Calculated properties

* hydroxylated monoclinic ZrO2(-111), with 4.5 bridging OH per nm², carrying the product of O-H* + MoO2Cl2 → O-MoO2Cl* + HCl, H2 adsorbed, 1.33 nm² periodic slab model: HSE06-D3(BJ)//r2SCAN+rVV10 (remark: not checked against measurements; the precursor's own reaction is doubtful) adsorption energy for molecular (undissociated) adsorption, negative if favorable -0.20 eV
* Σ29 (423)[11-2] symmetric tilt grain boundary in diamond-cubic Ge: DFT-r2SCAN (remark: not checked against measurements; a lower structure may exist; may depend on the cell's size) work of decohesion to relaxed, pristine free surfaces 1.68 J/m^2
* InGaZnO4 in a low-density amorphous state at 4.75 g/cm³, Ga atom (bonded to 4 O; 3.64 Å from the defect) at an O vacancy (charge 0; the missing O was bonded to 1 In and 2 Ga; nearest metals In at 1.6 Å, Ga at 1.6 Å, Ga at 2.5 Å, Ga at 3.3 Å and Ga at 3.6 Å): HSE06 on r2SCAN geometries (remark: such values missed their lab check; a learned potential made the glass; includes a lasting rearrangement of the glass) quadrupole interaction constant C_Q of the ⁷¹Ga nucleus -16.2 MHz
* gaseous [W(OEt)5]2: ωB97M-V//PBE0-D3(BJ) (remark: a ground state's spin is unsure) ΔE_S–T (E_singlet − E_triplet) 20.3 kJ mol⁻¹
* gaseous AuMe2(PMe3)⁺, singlet, cation of: dimethyl(trimethylphosphine)gold: ωB97X-D3(BJ) shortest centre–ligand Au–C bond distance 2.047 Å, center-to-ligand d_max(Au–C) 2.059 Å, interatomic distance d(Au-P) 2.397 Å, bond angle ∠(C–Au–C) 82 °, smallest angle between Au–C and Au–P bonds at the same Au atom 104 °, maximum bond angle θ(C-Au-P) 174 °
* gas-phase reaction Hf(NH2)3(NMe2) → Hf(NH2)3 + NMe2: PBE0-D3(BJ) (remark: a structure keeps a stray imaginary mode) initial-state Hf-N bond length for the ligand that is lost 2.018 Å, total Wiberg-Mayer bond order to the dissociating ligand 1.00, relaxed force constant of the breaking bond 316 N/m, q_Bader(leaving ligand) in the reactant -0.59 e, electronic dissociation energy to unrelaxed fragments 408 kJ mol⁻¹
* free pair of neutral sodium and manganese atoms, lowest state found, classical two-body scattering using the repulsive portion of V(R), COM collision energy: scalar-relativistic Hartree-Fock (remark: not checked against measurements) transport cross section at 100 eV 2.92 Å², transport cross section at 300 eV 1.55 Å², transport cross section at 1000 eV 0.700 Å², transport cross section at 3000 eV 0.319 Å²
* gas-phase reaction AlH3(NMe3) → AlH2(NMe3) + H: a collision-limit estimate on ωB97M(2)//PBE0-D3(BJ) (remark: not checked against measurements) common logarithm of an upper bound on the high-pressure-limit rate constant in s⁻¹ at 200 °C -24.0, common logarithm of an upper bound on the high-pressure-limit rate constant in s⁻¹ at 300 °C -16.8, common logarithm of an upper bound on the high-pressure-limit rate constant in s⁻¹ at 400 °C -11.7
* Al(OSiH3)⁺ + Cl + 2e⁻ channel in electron ionization of gaseous AlCl(OSiH3): ωB97M-V//ωB97X-D3(BJ) (remark: not checked against measurements) thermodynamic threshold (T = 0 K) 11.80 eV
* reaction Ru(Me-amd)* → Ru* + Me-amd* on Ru/Si-terminated CsCl-type RuSi(110), Me-amd: N,N'-dimethylacetamidinate: rev-vdW-DF2 (remark: this method missed its lab check) reaction barrier measured from the adsorbed reactant 0.66 eV
* α-quartz SiO2, complex formed by a native O interstitial and a native O interstitial, C1 defect of charge +1, with weakly broken C2 symmetry: RPBE at r2SCAN's lattice d(O–O) at the defect 1.182 Å
* IrSi (space group Pnma), C trapped at a vacancy of Si: RPBE on rescaled r2SCAN geometries (remark: not checked against measurements) log10 of the vacancy-to-host-atom ratio at which half of the carbon is trapped at 100 °C -23.6, log10 of the vacancy-to-host-atom ratio at which half of the carbon is trapped at 400 °C -13.4, log10 of the vacancy-to-host-atom ratio at which half of the carbon is trapped at 800 °C -8.7
* InGaZnO4 in the R3m structure with 25% Lu occupancy of the Zn positions (dopant density 3.1×10²¹ cm⁻³), non-SOC calculation, crystal with distinct Ga and Zn layers, ordered array of charge-neutral dopants, undoped lattice constants from r2SCAN: DFT-r2SCAN (remark: not checked against measurements; the valence band edge is ill-defined) shift caused by doping in the lowest of the levels split from the top of the valence band -0.999 eV, spectral weight of the lowest VBM-derived level 8 %, energy of the second-lowest VBM-derived level in the doped crystal relative to the undoped VBM -0.886 eV, spectral weight in the next-to-lowest level arising from valence band edge splitting 21 %, shift on doping of the third-lowest level into which the valence band edge splits -0.459 eV, spectral weight of the third-lowest level into which the valence band edge splits 45 %
* Mo(110) with 5.4 Cl per nm² on its terrace, etch step *MoO2 + *Cl → MoO2Cl(g) (the Mo is an adatom, and takes Cl from the terrace), 1.12 nm² cell: RPBE//r2SCAN+rVV10 (remark: not checked against measurements; the initial surface has a lower form; the open-shell product is less sure) ΔE_rxn (to separated products) 2.77 eV
* Si(111) with a full monolayer of CH3 groups in on-top sites, band of the Si-C stretch of CH3 bonded to Si (mixed with the motion of the slab's own bonds; 9 modes per cell), slab model with a cell area of 1.2 nm²: DFT-PBEsol harmonic vibrational frequency (intensity-weighted average) 671 cm-1
* gaseous Mo(NtBu)2Me2, name: bis(tert-butylimido)dimethylmolybdenum: ωB97X-D3(BJ) distance between the central Mo atom and a coordinating N atom 1.719 Å, distance between the central Mo atom and a coordinating C atom 2.121 Å, bond angle ∠(C–Mo–C) 117 °, θ(C–Mo–N) 107 °, bond angle ∠(N–Mo–N) 114 °
* SrTiO3 (perovskite, 8 f.u. cell, 4 Ba in place of Sr), one quasi-random cell, (001) film at -2% biaxial strain, space group P42mc, pseudocubic axes a ≤ b, single domain at 0 K and fixed strain: DFT-PBEsol (remark: the same calculation in r2SCAN+rVV10 missed its lab check; for one orientation of the dopants; the cell is polar, so this may be a frozen ferroelectric's response; r2SCAN+rVV10 missed a lab check of how strain shifts anatase's soft mode; omits the quantum motion that keeps real SrTiO3 non-polar) out-of-plane ΔP at 1 MV/cm (softer polarity) 2.66 μC cm⁻², stored energy density at an out-of-plane field of 1 MV/cm in the softer direction 1.35 J/cm³
* the gas-phase ion-pair formation e⁻ + YH(NHMe)2 → Y(NHMe)2⁺ + H⁻ + e⁻: B2GP-PLYP-D3(BJ)//ωB97X-D3(BJ) (remark: not checked against measurements) thermodynamic threshold (T = 0 K) 7.72 eV
* gas-phase formation of Al(C2H5)2I and C2H6 from Al(C2H5)3 and HI by protonolysis: transition-state theory with Eckart tunneling on CCSD(T)//ωB97X-D3(BJ) (remark: the same calculation in ωB97M-V missed its lab check on rates; overstated, as the saddle lies below the reactants; its basis overbinds saddles with such heavy atoms, so the barrier is probably too low) log10 k at 100 °C (high-pressure limit, k in cm³ molecule⁻¹ s⁻¹) -13.3, log10 k at 200 °C (high-pressure limit, k in cm³ molecule⁻¹ s⁻¹) -13.3, log10 k at 300 °C (high-pressure limit, k in cm³ molecule⁻¹ s⁻¹) -13.3, log10 k at 400 °C (high-pressure limit, k in cm³ molecule⁻¹ s⁻¹) -13.3
* SiClOH* dissociation to SiOH* and Cl* on Mo/Si-terminated t-MoSi2(110): rev-vdW-DF2 silicon-chlorine distance in the activated complex (bond being broken) 2.57 Å, absolute value of the transition-state imaginary frequency, frozen slab 80 cm-1, Bader charge on the adsorbate in the transition state (net) -0.59 e, change in forward activation energy on including zero-point energy -0.02 eV
* gas-phase reaction SnCl3(OiPr) → SnCl3(OH) + propene: transition-state theory on PBE0-D3(BJ) (remark: not checked against measurements) log10 of the HPL rate constant k∞ in s⁻¹ at 200 °C -10.8, log10 of the HPL rate constant k∞ in s⁻¹ at 300 °C -6.5, log10 of the HPL rate constant k∞ in s⁻¹ at 400 °C -3.4
* amorphous Al2O3, one H2O molecule, at one cell's lowest site, centred 1.75 Å from the nearest atom of the undisturbed glass, closest contact H to O 1.36 Å: r2SCAN on r2SCAN+rVV10 geometries (remark: not checked against measurements; a learned potential made the glass; bonds of the glass change; for the intact gas, which may also react with the glass) ΔE_sol (free gas → dissolved state, negative if exothermic) 0.16 eV
* Si-Si scission by H2O(l) (Si model cluster: Si(OH)3-SiH3), no further explicit waters, etchant at 1 mol/L, direct path with no adduct: B3LYP-D4/C-PCM (remark: this method missed its lab check) free energy rise between the two structures that determine the ωB97M-V barrier (25 °C) 168.7 kJ mol⁻¹
* the gas-phase dissociation CClBrI2⁻ → CClI2 + Br⁻: ωB97M-V//ωB97X-D3(BJ) (remark: not checked against measurements) 0 K dissociation energy 0.76 eV
* gas-phase reaction SnMe3(OtBu) → SnMe3(OH) + Me2C=CH2: PBE0-D3(BJ) (remark: not checked against measurements) one-step activation enthalpy at 298 K 240.7 kJ mol⁻¹, ΔS^‡ for one step at 298 K, 1 bar 13 J/(mol K)
* gaseous chlorodimethylaluminium dimer ([AlMe2Cl]2), Al atom (bonded to 2 C and 2 Cl; one of 2 alike), isolated molecule: HSE06 ΔSCF on r2SCAN+rVV10 geometries (remark: its lab check passed, but lacked some of these elements; its calibration, in a metal, may not carry over) vacuum-referenced Al 2p3/2 core-level binding energy calibrated against one experimental peak 80.03 eV
* amorphous Si2N2O (1.7 NH2/nm², 3.4 OH/nm², 3.4 NH/nm²), reaction O-H* + PCl3 → O-PCl2* + HCl, supercell area 1.18 nm², p_gas = 10 Pa: transition-state theory on ωB97M-V//r2SCAN+rVV10 (remark: r2SCAN+rVV10 missed its lab check on sticking probabilities; its edge-sharing tetrahedra may be unusually reactive; one patch of a glass that a learned potential made; the slab has a lower form; with estimated vibrations) log10 of the forward rate constant from the adsorbed state (s⁻¹) at 250 °C -0.5
* InP, Nb dopant on an In site, neutral defect with 2 unpaired electrons, concentration 1 × 10²⁰ cm⁻³: PBEsol (partly with r2SCAN force constants) + T-matrix and Boltzmann transport (remark: the same calculation in r2SCAN missed its lab check; leaves out scattering by the defect's spin or reorientation; from a small supercell, whose images affect the defect strongly) relative decrease in lattice thermal conductivity κ_L at 300 K 42 %, defect contribution to the thermal resistivity at 300 K 14 m K/kW
* cubic In2O3, Se dopant on an O site: DFT-HSE06 (remark: an unsure finite-size correction; the carriers may be the host's own; a charge may not be stable; the host's gap may be too narrow) transition level ε(+6/+4) measured from the VBM 0.60 eV, transition level ε(+6/+4) measured down from the CBM 2.01 eV
* the reaction TiBr4(g) + 11/6 (CH3)2NNH2(g) → TiN(s) + 11/6 CH3NCH2(g) + 1/6 N2(g) + 4 HBr(g) + 1/2 NH3(g): rev-vdW-DF2 (remark: this method missed its lab check, putting depositions too far uphill) electronic energy of reaction 1.67 eV, reaction Gibbs energy at 200 °C with all gaseous species at partial pressures of 1 bar -1.41 eV, reaction Gibbs energy at 300 °C with all gaseous species at partial pressures of 1 bar -1.92 eV, reaction Gibbs energy at 400 °C with all gaseous species at partial pressures of 1 bar -2.43 eV
* an isolated pair of neutral Cd and Bi atoms, lowest electronic state found, head-on collision, by centre-of-mass energy: scalar-relativistic ωB97M-V (remark: not checked against measurements; lacks spin-orbit coupling, which matters here) turning-point distance for a collision energy of 1 eV 2.358 Å, turning-point distance for a collision energy of 3 eV 2.119 Å, turning-point distance for a collision energy of 10 eV 1.841 Å, turning-point distance for a collision energy of 30 eV 1.576 Å, turning-point distance for a collision energy of 100 eV 1.290 Å
* bare Cu(111) as against amorphous SiO2 with 4.1 × 10¹⁴ OH/cm², initial uptake of isopropoxodimethylaluminium after the inhibitor acetylacetone (enol) (100 Pa; a full layer wherever it stays), precursor gas at 10 Pa: transition-state theory on rev-vdW-DF2//r2SCAN+rVV10 (no better than guessing on published processes) (remark: this method missed its lab check on sticking probabilities; first steps on ideal surfaces, not a film's selectivity; one patch of a glass that a learned potential made; the reference surface relaxed to a lower form; the slab has a lower form; this approach missed its lab check on selectivity; uptake on Cu(111) is rough; uptake on SiO2 may be too high) log10 of the Cu(111)/SiO2 uptake rate ratio at 150 °C -0.4